Computed values

When LiBO2 [P2_1] is calculated with r2SCAN, the net spin moment is 0.00 Bohr magnetons per atom.